First-principles data

formula	symmetry	system	functional	remark	result
ScAu2	#139	(100)-oriented surface, 5.3 Å slab	GGA-PBEsol	-	average DOS within approximately ±0.2 eV of the Fermi level 0.755 states/eV per atom
orthorhombic iron tetraboride	-	(010)-oriented surface, 7.9 Å slab	LDA	doubtful	average DOS within approximately ±0.2 eV of the Fermi level 0.360 states/eV per atom
Ir2Ni	#164	(0001)-oriented surface, 19.2 Å slab	GGA-PBE	-	average DOS within approximately ±0.2 eV of the Fermi level 1.398 states/eV per atom; spin polarization near the Fermi level -2.69 %; maximum local spin moment 0.377 μB
PdTeSe	#156	-	GGA-PBE	-	average DOS within approximately ±0.2 eV of the Fermi level 0.438 states/eV per atom; ⟨vF⟩ 5.917 10⁵ m/s
Ge3C	P-6m2	-	GGA-PBEsol	doubtful	average DOS within approximately ±0.2 eV of the Fermi level 0.267 states/eV per atom
La2Sn	#194	(10-10)-oriented surface, 4.9 Å slab	GGA-PBE	-	average DOS within approximately ±0.2 eV of the Fermi level 1.691 states/eV per atom
L10 CoNi	P4/mmm	(110) surface, 10.3 Å film	r²SCAN	-	average DOS within approximately ±0.2 eV of the Fermi level 0.844 states/eV per atom; spin polarization near the Fermi level -61.61 %; maximum local spin moment 2.085 μB
tetragonal WSi2	I4/mmm	(110) surface, 15.9 Å film	GGA-PBEsol	-	average DOS within approximately ±0.2 eV of the Fermi level 0.410 states/eV per atom
VSi2	-	(0001) film, about 11 Å thick	GGA-PBEsol	doubtful	average DOS within approximately ±0.2 eV of the Fermi level 0.896 states/eV per atom
TiVSi4	#13	(001)-oriented surface, 11.5 Å slab	LDA	-	average DOS within approximately ±0.2 eV of the Fermi level 0.539 states/eV per atom
IrNiSi2	#31	(100)-oriented surface, 7.0 Å slab	vdW-DF-C09	-	average DOS within approximately ±0.2 eV of the Fermi level 0.504 states/eV per atom
PdCrSb2	-	(10-10)-oriented film, t ≈ 7 Å, outermost Sb atoms replaced with Si	AM05	-	average DOS within approximately ±0.2 eV of the Fermi level 0.627 states/eV per atom; spin polarization near the Fermi level 5.24 %; maximum local spin moment 3.362 μB
cobalt (Co)	#225	(110)-oriented surface, 8.6 Å slab	GGA-PBEsol	-	average DOS within approximately ±0.2 eV of the Fermi level 1.101 states/eV per atom; spin polarization near the Fermi level -72.21 %; maximum local spin moment 1.894 μB
IrRh	#47	(110)-oriented surface, 6.7 Å slab	MS2	-	average DOS within approximately ±0.2 eV of the Fermi level 1.412 states/eV per atom
Hf2ZrCN2	#164	-	GGA-PBE	-	average DOS within approximately ±0.2 eV of the Fermi level 0.264 states/eV per atom
Nb4C3	#166	(11-20)-oriented surface, 6.2 Å slab	GGA-PBEsol	-	average DOS within approximately ±0.2 eV of the Fermi level 0.642 states/eV per atom